When a substitutional barium impurity at the aluminum site (Ba_{Al}) in cubic ordered Ga0.875Al0.125As in F-43m, #216 (ordered phase of the alloy) is calculated with r2SCAN with HSE06 band edges + a polaron self-interaction correction (remark: spin-orbit coupling matters here, and is left out; may be too deep; a charge may not be stable; this method missed its lab check), the ε(-/0) − Ev is 0.80 eV and the Ec − ε(-/0) is 0.68 eV.